BaAgIn2Sn in I4mm, (112) surface
functional: r2SCAN
surface energy γ: 0.6 J m⁻²

SrNi2Al9 in P6/mmm, (11-21) surface, no spin
functional: r2SCAN
surface energy γ: 1.1 J m⁻²